MoOBr on the (110) surface of molybdenum by optB88-vdW//rev-vdW-DF2 (remark: the same calculation in rev-vdW-DF2 missed its lab check on binding energies) => harmonic ΔG_ads at 200 °C, 10 Pa -4.55 eV, harmonic ΔG_ads at 300 °C, 10 Pa -4.25 eV, harmonic ΔG_ads at 400 °C, 10 Pa -3.95 eV
cassiterite (tin dioxide), tin-site zirconium (Zr_Sn), charge 0, atom: Sn with 6 O at 2.05 to 2.07 Å, 3.7 Å from the defect by HSE06 ΔSCF on r2SCAN geometries (remark: such values missed their lab check, which had only other elements) => Sn 3d core-level binding energy shift from the defect-free crystal -0.01 eV
amorphous indium gallium zinc oxide with an atomic ratio of In:Ga:Zn = 1:2:1, O atom (bonded to 2 Ga and 1 Zn; 2.61 Å from the defect) at interstitial H (charge -1; as a hydroxyl; nearest metals Zn at 2.3 Å, Ga at 2.4 Å, Zn at 2.9 Å, In at 2.9 Å and Ga at 3.0 Å) by HSE06 on r2SCAN geometries (remark: such values missed their lab check; a learned potential made the glass; metals trap two of the electrons, and in HSE06 such forms are almost never as stable as charge +1; includes a lasting rearrangement of the glass) => C_Q(¹⁷O) 5.35 MHz
bixbyite yttrium oxide, missing oxygen atom (V_O), net spin moment: 0 μB for charge +2, 1 μB for charge +1 by DD-r2SCAN (remark: such values missed their lab check) => vertical emission energy for radiative capture of an electron by the defect in charge state +2 2.08 eV, vertical photoionization energy for electron emission from charge state +1 4.22 eV
hydrogen interstitial in low-density a-InGaZnO4 with a density of 4.75 g cm⁻³, realization no. 1 of the 168-atom cell by HSE06 + transition-state theory with r2SCAN prefactors (remark: a learned potential made the glass; the activation energy is too high, to judge by measurements) => log₁₀(D / cm² s⁻¹) at 100 °C for EF = E_CBM, including trapping at q = -1 -16.1, log₁₀(D / cm² s⁻¹) at 200 °C for EF = E_CBM, including trapping at q = -1 -13.1, log₁₀(D / cm² s⁻¹) at 300 °C for EF = E_CBM, including trapping at q = -1 -11.2, log₁₀(D / cm² s⁻¹) at 400 °C for EF = E_CBM, including trapping at q = -1 -9.8
clean TiN(100), reaction BuCCH → C6H9* + H* (by C-H scission, on the surface's metal atoms; BuCCH = 1-hexyne), 1.16 nm² slab cell, gas phase at 10 Pa by transition-state theory on optB88-vdW//r2SCAN+rVV10 (remark: r2SCAN+rVV10 missed its lab check on sticking probabilities; assumes that the H is carried off) => log10(r_net / s⁻¹) per site at 150 °C, competing reactions neglected -1.3, log10(r_net / s⁻¹) per site at 250 °C, competing reactions neglected -1.2, log10(r_net / s⁻¹) per site at 350 °C, competing reactions neglected -1.1, log10(r_net / s⁻¹) per site at 450 °C, competing reactions neglected -1.0
Ir(111) surface with a 1/4 ML (2×2) oxygen overlayer in fcc hollow sites, F atom (bonded to C; one of 5 alike) of intact adsorbed hexafluorobutadiene, 0.98 nm⁻² coverage by PBEsol ΔSCF on r2SCAN+rVV10 geometries (remark: not checked against measurements; at best metastable, as a reacted form is lower; a bond of the surface opens) => F 1s BE shift (adsorbate-free surface's work function added, ref. C-bound F in C4F6 gas, 1.31 Å from its non-H neighbor) -2.97 eV
slab model of the orthorhombic Pbcn ZrO2 (001) surface (free-standing, 8 cation layers), hkl relative to a 5.0 Å × 5.6 Å × 5.2 Å cell, unpassivated by r2SCAN+rVV10 (remark: not checked against measurements; the Pbcn crystal isn't quite a minimum; the film left that phase as it relaxed, and what it became depends on the search) => cation layer 1–2 spacing (surface layer = 1, avg. of both sides) 2.254 Å, cation layer 2–3 spacing (surface layer = 1, avg. of both sides) 2.782 Å, cation layer 3–4 spacing (surface layer = 1, avg. of both sides) 2.303 Å, cation layer 4–5 spacing (surface layer = 1, avg. of both sides) 2.772 Å
aqueous equilibrium [MoO3(OH)]⁻ + C3H6O3 ⇌ [MoO2(C3H4O3)(OH)(H2O)]⁻, ligand, in any protonation state: L-lactate by r2SCAN-D4/SMD//B3LYP-D4 with 12 explicit outer waters (remark: not checked against measurements, and ωB97M-V/SMD's mean absolute error on binding constants is 1.8 log units) => log Keq at 25 °C 3.1
gas-phase reaction GeH3Br → GeH3 + Br by PBE0-D3(BJ) => Ge-Br bond length to the leaving ligand in the reactant 2.306 Å, sum of Wiberg-Mayer bond orders to the leaving ligand 0.94, relaxed force constant of the cleaved bond, before cleavage 208 N/m, Bader fragment charge of the leaving ligand before dissociation -0.50 e, vertical electronic dissociation energy (unrelaxed fragments) 361 kJ/mol
a-Al2O3 slab with 7.2 surface OH per nm², tetrakis(dimethylamido)hafnium adsorbed on a full inhibitor layer of ethanol (bound by EtOH + OH* → C2H5O* + H2O; 5.4 per nm²), supercell area of 1.11 nm² by rev-vdW-DF2//r2SCAN+rVV10 (remark: not checked against measurements; one patch of a glass that a learned potential made; the slab has a lower form) => E_ads of the molecule (negative = bound) -0.68 eV
free pair of neutral mercury and thallium atoms, lowest-lying state found, measured from the free-atom dissociation limit by scalar-relativistic LDA (remark: not checked against measurements) => two-body interaction energy at 0.45 Å separation 8359.0 eV, two-body interaction energy at 0.5 Å separation 5830.3 eV, two-body interaction energy at 0.6 Å separation 3085.4 eV, two-body interaction energy at 0.7 Å separation 1754.6 eV, two-body interaction energy at 0.8 Å separation 1039.1 eV, two-body interaction energy at 0.9 Å separation 637.3 eV
perovskite-type NdScO3, Pnma (No. 62), unstressed, pseudo-cubic axes ordered a ≤ b ≤ c by PBEsol on r2SCAN+rVV10 geometries (remark: not checked against measurements) => mean Z*aa(Nd) 3.67 e, bb component of the Born effective charge tensor averaged over Nd sites 4.14 e, average Born effective charge of Nd along the c axis 4.14 e, mean Z*aa(Sc) 4.01 e, bb component of the Born effective charge tensor averaged over Sc sites 4.06 e, average Born effective charge of Sc along the c axis 4.06 e
gas-phase DEA reaction SiHFCl2 + e⁻ → SiFCl2 + H⁻ by PBE0-D3(BJ)//ωB97X-D3(BJ) (remark: not checked against measurements) => thermodynamic threshold energy at 0 K 3.21 eV
the gas-phase reaction SrCp2 + HF → SrCpF + CpH by transition-state theory on PBE0-D3(BJ) (remark: not checked against measurements; the saddle lies below the separated products; the reactants first form a complex; the barrier from the reactants' complex may be much higher) => log10 of the pseudo-first-order rate coefficient (s⁻¹) at 400 °C under 100 Pa of the co-reactant 6.4
free pair of neutral boron and barium atoms, lowest-lying state found, measured from the free-atom dissociation limit by scalar-relativistic CCSD(T) (remark: not checked against measurements) => two-body interaction energy at 0.45 Å separation 821.4 eV, two-body interaction energy at 0.5 Å separation 618.1 eV, two-body interaction energy at 0.6 Å separation 360.6 eV, two-body interaction energy at 0.7 Å separation 222.0 eV, two-body interaction energy at 0.8 Å separation 144.2 eV, two-body interaction energy at 0.9 Å separation 96.58 eV
phosphosilicate glass with one P to eight Si (modelled as Si32P4O74), one CH4 molecule, at one cell's lowest site, centred 3.07 Å from the nearest atom of the undisturbed glass, closest contact H to O 2.73 Å by r2SCAN+rVV10 (remark: not checked against measurements; the glass is a bond-switching model) => insertion energy (from the gas phase, negative when bound) -0.32 eV, zero-point vibrational energy (ZPVE) correction to the solution energy 0.05 eV
elementary step RhO(CH2CHCHCH2)* + * → RhO* + CH2CHCHCH2* on Rh(111) by r2SCAN+rVV10//rev-vdW-DF2 (remark: this method puts whole depositions too far uphill; the slab's lower magnetic state isn't used) => ΔEr (each adsorbed species calculated separately) 0.23 eV
cubic dysprosium oxide, oxygen-site fluorine (F_O) by DFT-HSE06 (remark: the host's gap may be too narrow; this method missed its lab check; 4f levels left out) => ε(+/0) − Ev 5.00 eV, Ec − ε(+/0) 0.47 eV
amorphous indium gallium zinc oxide with an atomic ratio of In:Ga:Zn = 1:1:4, O vacancy holding one H (charge 0; as H on metal; the missing O was bonded to 1 Ga and 2 Zn; nearest metals Ga at 1.8 Å, Zn at 1.9 Å, Zn at 2.1 Å, Zn at 3.2 Å and Zn at 3.2 Å) by DFT-HSE06 (remark: not checked against measurements; a learned potential made the glass) => energy above the average of the two neighbouring charge states (positive values indicate a form that is never stable) 0.83 eV
wurtzite GaN with Be on 16.7% of the cation sites and Sn on 16.7% of the cation sites, stress-free, one quasi-random Ga32Be8Sn8N48 cell, single domain by DFT-r2SCAN (remark: not checked against measurements) => C11 333 GPa, C12 120 GPa, C13 93 GPa, C33 354 GPa, C44 91 GPa
amorphous SiO2 surface with OH at an areal density of 4.1 nm⁻², Cl atom (in BCl2; bonded to B; one of 2 alike) of the adsorbed product of the step O-H* + BCl3 → O-BCl2* + HCl, 0.69 nm⁻² coverage by PBEsol ΔSCF on r2SCAN+rVV10 geometries (remark: its lab check passed, but had no case like this; one small patch, and a learned potential made the glass; the surface is metastable, as it has a lower form; the product may have lower forms) => Cl 2p3/2 core-electron binding energy (CEBE) from the adsorbate-free substrate's vacuum level on a scale anchored to one measured line 206.08 eV
gaseous InCl2(dmp), name: dichloro(3-dimethylaminopropyl)indium by ωB97M-V without VV10//ωB97X-D3(BJ) => electric dipole moment 6.45 D
amorphous InZnO_x (In/Zn = 1/1), O atom (bonded to 4 In at 2.10 to 2.18 Å), defect-free quenched configuration #2 by DFT-r2SCAN (remark: such values missed their lab check; a learned potential made the glass; the sign means little, as η is near 1) => C_Q(¹⁷O) 1.49 MHz, quadrupolar asymmetry parameter ηQ 0.91
the gas-phase dissociative electron attachment e⁻ + Cr(OH) → Cr + OH⁻ by PBE0-D3(BJ)//ωB97X-D3(BJ) (remark: not checked against measurements) => thermodynamic threshold energy at 0 K 1.89 eV
gas-phase dissociative ionization e⁻ + AlMe3(NMe3) → AlMe3⁺ + NMe3 + 2 e⁻ by ωB97M-V//ωB97X-D3(BJ) (remark: not checked against measurements) => thermodynamic threshold energy at 0 K 10.07 eV
β-silicon nitride, nitrogen-site germanium (Ge_N), charge -2, spin 1/2, on the N site with 3 Si at a mean 1.74 Å, about Cs symmetry, nucleus: Si with 3 N at 1.77 to 1.83 Å and 1 Ge at 2.19 Å, with the most spin by DD-PBE0 on HSE06 geometries (remark: this charge is never the stable one; the isotropic part lacks core polarization) => A_iso(²⁹Si) -356 MHz, ²⁹Si anisotropic hyperfine parameter b (with A∥ = a + 2b) -29.3 MHz
w-Al0.67Sc0.33N with 4.17% As on the anion sublattice, fully relaxed, single Al32Sc16N46As2 SQS by DFT (LDA) => static dielectric constant in the c-plane, strain-clamped 10.47, static dielectric constant along c at fixed strain 13.57
otherwise hydrogen-terminated Si(001) 2x1 surface, reaction Si3H8(g) → Si2H5* + SiH3* (dissociative adsorption) at the two atoms of one dimer (bare Si and bare Si), surface supercell of 2.36 nm² by transition-state theory on rev-vdW-DF2//r2SCAN+rVV10 (remark: r2SCAN+rVV10 missed its lab check on barriers; a lower path may exist) => log₁₀ of the first-order rate constant for reaction from the adsorbed state, in s⁻¹, at 800 °C 10.4, log₁₀ of the first-order rate constant for reaction from the adsorbed state, in s⁻¹, at 1000 °C 10.8
zinc-blende GeSi, germanium-site zinc (Zn_Ge), modeled as ordered, q = -2 defects at 1E20/cm³, no phonon scattering by electrons or holes by PBEsol (partly with r2SCAN force constants) + T-matrix and Boltzmann transport (remark: the same calculation in r2SCAN missed its lab check on dopants that give free carriers; the real, disordered material conducts heat much less well) => mean defect scattering rate of 0.5 THz phonons 0.0084 ns⁻¹, mean defect scattering rate of 1 THz phonons 0.14 ns⁻¹, mean defect scattering rate of 1.5 THz phonons 0.82 ns⁻¹, mean defect scattering rate of 2 THz phonons 7.6 ns⁻¹, mean defect scattering rate of 3 THz phonons 42 ns⁻¹, mean defect scattering rate of 4 THz phonons 38 ns⁻¹
gaseous Lu(OH)3⁺, doublet, cation of: trihydroxolutetium by ωB97X-D3(BJ) => shortest distance from the central lutetium atom to a ligand oxygen atom 1.915 Å, maximum centre-to-ligand Lu–O distance 2.053 Å, smallest angle subtended at lutetium by two bonded oxygen atoms 67 deg, largest angle subtended at Lu by two O atoms 119 deg
clean monoclinic HfO2(-111) surface, one impact of a neutral 5 eV O atom, incident along the normal, on a line that passes 0.80 Å from O 1.2 Å below the top and 1.59 Å from Hf 1.2 Å below the top, slab at 0 K by RPBE on r2SCAN geometries (remark: not checked against measurements; one trajectory, not a mean) => lasting energy change (of the relaxed slab holding the O and whatever left it, at rest, over the untouched slab and the free projectile) -2.07 eV